Computed values

[harmonic transition-state theory on optB88-vdW//rev-vdW-DF2] reaction Ru(acac)2(CO)2* → Ru(CH3C(O)CHC(CH2)O)(acac)(CO)2* + H* on Ru(10-15), acac: acetylacetonate (remark: the same calculation in rev-vdW-DF2 missed its lab check on barriers): decadic logarithm of the forward rate coefficient in s⁻¹ at 200 °C = 9.5, decadic logarithm of the forward rate coefficient in s⁻¹ at 300 °C = 9.9, decadic logarithm of the forward rate coefficient in s⁻¹ at 400 °C = 10.3, lg(k_rev/s⁻¹) at 300 °C, site-normalised, unit coverages = -8.1, log10 of the reactive sticking probability at 300 °C = 0.0
[harmonic transition-state theory on rev-vdW-DF2] the reaction Mo(C6H6)2* → Mo(cyclo[CCHCHCHCHCH])(C6H6)* + H* on Mo(111) (remark: this method missed its lab check on barriers): decadic logarithm of the forward rate coefficient in s⁻¹ at 200 °C = 8.9, decadic logarithm of the forward rate coefficient in s⁻¹ at 300 °C = 9.8, decadic logarithm of the forward rate coefficient in s⁻¹ at 400 °C = 10.3, lg(k_rev/s⁻¹) at 300 °C, site-normalised, unit coverages = -26.0, log10 of the reactive sticking probability at 300 °C = 0.0
[harmonic transition-state theory on rev-vdW-DF2] bond cleavage in MoO(NH3)Cl3* yielding MoO(NH3)Cl2* and Cl* on the Mo/N-terminated (001) facet of β-phase Mo2N (remark: this method missed its lab check on barriers): decadic logarithm of the forward rate coefficient in s⁻¹ at 200 °C = 7.3, decadic logarithm of the forward rate coefficient in s⁻¹ at 300 °C = 8.3, decadic logarithm of the forward rate coefficient in s⁻¹ at 400 °C = 9.0, lg(k_rev/s⁻¹) at 300 °C, site-normalised, unit coverages = 8.2
[harmonic transition-state theory on rev-vdW-DF2] dissociation of Ta(NH)Cl* into Ta(NH)* and Cl* on N-terminated ε-TaN(10-11) (remark: this method missed its lab check on barriers): decadic logarithm of the forward rate coefficient in s⁻¹ at 200 °C = 5.8, decadic logarithm of the forward rate coefficient in s⁻¹ at 300 °C = 6.9, decadic logarithm of the forward rate coefficient in s⁻¹ at 400 °C = 7.7, lg(k_rev/s⁻¹) at 300 °C, site-normalised, unit coverages = 9.3
[harmonic transition-state theory on RPBE//rev-vdW-DF2] surface reaction SiH2_ads → SiH_ads + H_ads on single-crystal W(110): decadic logarithm of the forward rate coefficient in s⁻¹ at 200 °C = 12.7, decadic logarithm of the forward rate coefficient in s⁻¹ at 300 °C = 12.7, decadic logarithm of the forward rate coefficient in s⁻¹ at 400 °C = 12.8, lg(k_rev/s⁻¹) at 300 °C, site-normalised, unit coverages = 9.3
[harmonic transition-state theory on optB88-vdW//rev-vdW-DF2] elementary step Al(CH3)3Cl* + Ti(CH3)Cl2* → Ti(CH3)2Cl2* + Al(CH3)2Cl* on the Al-terminated (110) surface of γ-TiAl (remark: the same calculation in rev-vdW-DF2 missed its lab check on barriers; the saddle is only one stage's, and another may be higher; DFT didn't follow the whole path): log10(kf/s⁻¹) at 200 °C, per site at unit coverages = 10.4, log10(kf/s⁻¹) at 300 °C, per site at unit coverages = 10.8, log10(kf/s⁻¹) at 400 °C, per site at unit coverages = 11.1, lg(k_rev/s⁻¹) at 300 °C, site-normalised, unit coverages = 5.5
[harmonic transition-state theory on RPBE//rev-vdW-DF2] CH3OH(ads) → CH3O(ads) + H(ads) on CoSi2(110) with mixed Co/Si termination: decadic logarithm of the forward rate coefficient in s⁻¹ at 200 °C = 8.1, decadic logarithm of the forward rate coefficient in s⁻¹ at 300 °C = 8.9, decadic logarithm of the forward rate coefficient in s⁻¹ at 400 °C = 9.5, lg(k_rev/s⁻¹) at 300 °C, site-normalised, unit coverages = 2.1, log10 of the reactive sticking probability at 300 °C = -6.2
[harmonic transition-state theory on RPBE//rev-vdW-DF2] breakup of surface-bound CH2C into adsorbed CH2 and a C adatom on the Si-terminated (011) face of PtSi (unit cell edges b < a < c) (remark: the surface itself rearranges): decadic logarithm of the forward rate coefficient in s⁻¹ at 200 °C = -13.4, decadic logarithm of the forward rate coefficient in s⁻¹ at 300 °C = -8.8, decadic logarithm of the forward rate coefficient in s⁻¹ at 400 °C = -5.5
[harmonic transition-state theory on r2SCAN+rVV10//rev-vdW-DF2] CH3CH2CH2N(CH3)CH3(ads) → CH3CHCH2N(CH3)CH3(ads) + H(ads) on NiSi(111) with mixed Ni/Si termination (remark: the same calculation in rev-vdW-DF2 missed its lab check on barriers): decadic logarithm of the forward rate coefficient in s⁻¹ at 200 °C = 0.6, decadic logarithm of the forward rate coefficient in s⁻¹ at 300 °C = 2.6, decadic logarithm of the forward rate coefficient in s⁻¹ at 400 °C = 4.1, lg(k_rev/s⁻¹) at 300 °C, site-normalised, unit coverages = -3.2, log10 of the reactive sticking probability at 300 °C = -1.9
[harmonic transition-state theory on r2SCAN+rVV10//rev-vdW-DF2] CH3CO dissociation into CH3 and CO on the Ni-terminated (100) surface of δ-Ni2Si (lattice axes b < a < c) (remark: the same calculation in rev-vdW-DF2 missed its lab check on barriers): decadic logarithm of the forward rate coefficient in s⁻¹ at 200 °C = 3.9, decadic logarithm of the forward rate coefficient in s⁻¹ at 300 °C = 5.6, decadic logarithm of the forward rate coefficient in s⁻¹ at 400 °C = 6.9, lg(k_rev/s⁻¹) at 300 °C, site-normalised, unit coverages = 0.1
[harmonic transition-state theory on r2SCAN+rVV10//rev-vdW-DF2] reaction W(N(CH3)2)2* → W(N(CH3)2)* + N(CH3)2* on Si-terminated tetragonal WSi2(112) (remark: the same calculation in rev-vdW-DF2 missed its lab check on barriers): decadic logarithm of the forward rate coefficient in s⁻¹ at 200 °C = 9.2, decadic logarithm of the forward rate coefficient in s⁻¹ at 300 °C = 10.0, decadic logarithm of the forward rate coefficient in s⁻¹ at 400 °C = 10.7, lg(k_rev/s⁻¹) at 300 °C, site-normalised, unit coverages = 7.0
[harmonic transition-state theory on optB88-vdW//rev-vdW-DF2] CH3C(CH2)NH2(ads) → CH3C(CH)NH2(ads) + H(ads) on NiAl(110) with mixed Al/Ni termination (remark: the same calculation in rev-vdW-DF2 missed its lab check on barriers): decadic logarithm of the forward rate coefficient in s⁻¹ at 200 °C = 3.4, decadic logarithm of the forward rate coefficient in s⁻¹ at 300 °C = 4.7, decadic logarithm of the forward rate coefficient in s⁻¹ at 400 °C = 5.7, lg(k_rev/s⁻¹) at 300 °C, site-normalised, unit coverages = 6.8, log10 of the reactive sticking probability at 300 °C = -4.1
[harmonic transition-state theory on r2SCAN+rVV10//rev-vdW-DF2] *SiHF3 → *SiHF2 + *F on C54-TiSi2(111) (Si-terminated) (remark: the same calculation in rev-vdW-DF2 missed its lab check on barriers; a pose with a barely broken bond is lower; a lower path, on which other bonds change too, may exist): decadic logarithm of the forward rate coefficient in s⁻¹ at 200 °C = -1.0, decadic logarithm of the forward rate coefficient in s⁻¹ at 300 °C = 1.2, decadic logarithm of the forward rate coefficient in s⁻¹ at 400 °C = 2.8
[harmonic transition-state theory on optB88-vdW//rev-vdW-DF2] the reaction SiH3F* → SiH2F* + H* on Si-terminated MnP-type RhSi(011) (axes b < a < c) (remark: the same calculation in rev-vdW-DF2 missed its lab check on barriers; no saddle was found on the path): decadic logarithm of the forward rate coefficient in s⁻¹ at 200 °C = 11.9, decadic logarithm of the forward rate coefficient in s⁻¹ at 300 °C = 12.4, decadic logarithm of the forward rate coefficient in s⁻¹ at 400 °C = 12.8, lg(k_rev/s⁻¹) at 300 °C, site-normalised, unit coverages = 4.8, log10 of the reactive sticking probability at 300 °C = -0.1
[harmonic transition-state theory on r2SCAN+rVV10//rev-vdW-DF2] c-C5H5(a) → c-[CCHCHCHCH](a) + H(a) on Mo3Si(110) (Si-terminated) (remark: the same calculation in rev-vdW-DF2 missed its lab check on barriers): decadic logarithm of the forward rate coefficient in s⁻¹ at 200 °C = 3.4, decadic logarithm of the forward rate coefficient in s⁻¹ at 300 °C = 5.0, decadic logarithm of the forward rate coefficient in s⁻¹ at 400 °C = 6.2, lg(k_rev/s⁻¹) at 300 °C, site-normalised, unit coverages = 4.9
[harmonic transition-state theory on rev-vdW-DF2] elementary step SiBr3CH3* + * → SiBr3* + CH3* on Si-terminated NbSi2(10-12) (remark: this method missed its lab check on barriers; only an estimate, as no saddle converged; further bonds break past the saddle): decadic logarithm of the forward rate coefficient in s⁻¹ at 200 °C = -0.1, decadic logarithm of the forward rate coefficient in s⁻¹ at 300 °C = 2.2, decadic logarithm of the forward rate coefficient in s⁻¹ at 400 °C = 3.8, lg(k_rev/s⁻¹) at 300 °C, site-normalised, unit coverages = -5.1, log10 of the reactive sticking probability at 300 °C = -10.9